DFT results

## Ca3STe2 (P-3m1), neutral Ca interstitial, 24-atom cell
r2SCAN results
remark: doubtful
total magnetic moment per cell: 0.341 Bohr magnetons
maximum site-projected spin moment: 0.056 Bohr magnetons

## orthorhombic Sr<sub>3</sub>Sn<sub>5</sub> (Cmcm), In on the Sn site (In<sub>Sn</sub>) (11-fold site), substitution level 1/20
PET-OMAD-S (machine-learned potential) results
substitution energy E<sub>sub</sub>: 0.19 eV

## rock salt americium phosphide
HLE17 results
density of electronic states g(E) within roughly 0.2 eV on either side of the Fermi level: 0.842 states/eV per atom
mean Fermi velocity ⟨v<sub>F</sub>⟩: 3.970 10⁵ m/s
spin polarisation of the electronic states near the Fermi level: 87.72 %
maximum site-projected spin moment: 6.385 Bohr magnetons

## PdNi2InSb (P3m1), neutral In vacancy, 30-atom cell
r2SCAN results
avg. 1NN radial relaxation around the defect (+ outward, − inward): 0.028 Å
largest displacement of a host atom: 0.199 Å

## cubic HfIr<sub>2</sub>Zn (Fm-3m), Li on the Zn site (Li<sub>Zn</sub>), substitution level 1/8
r2SCAN results
a: 6.263 Å
average distance from the dopant site to its 8 nearest neighbors: 2.701 Å
relative change in volume per atom: -0.304 %

## (110)-oriented tetragonal CrNi<sub>5</sub> surface (P4/mmm), slab thickness = 6.9 Å
MEAM (force field) results
specific surface energy: 1.93 J/m^2

## monoclinic Zr<sub>3</sub>S<sub>2</sub>Se<sub>3</sub>Te (Cm), 2D form, 2-layer stack
LDA results
work function Φ: 5.44 eV

## CdHg3Te4 (P-4m2), neutral Hg vacancy (site 2 of 2), 32-atom cell, from the pure elements
PET-MAD-S 1.6 (machine-learned potential) results
formation enthalpy: 1.44 eV